Simulation summary

When a lone W adatom at a square-microfaceted A step on Ru(0001) is calculated with transition-state theory on PBEsol (remark: the same calculation in r2SCAN+rVV10 missed its lab check on barriers; the adatom is metastable, as it's lower once it enters or rearranges the surface), the interlayer mass-transport rate per path, hopping mechanism, downward, at 25 °C is 5.3e-12 s⁻¹, the interlayer mass-transport rate per path, hopping mechanism, downward, at 100 °C is 3e-07 s⁻¹, the interlayer mass-transport rate per path, hopping mechanism, downward, at 250 °C is 0.081 s⁻¹ and the interlayer mass-transport rate per path, hopping mechanism, downward, at 400 °C is 82 s⁻¹.
When the unimolecular decomposition of SiF3Cl(g) to SiF2Cl(g) and F(g) is calculated with PBE0-D3(BJ)//ωB97X-D3(BJ) (remark: not checked against measurements), the energy required to break the bond at T = 0 K is 6.62 eV.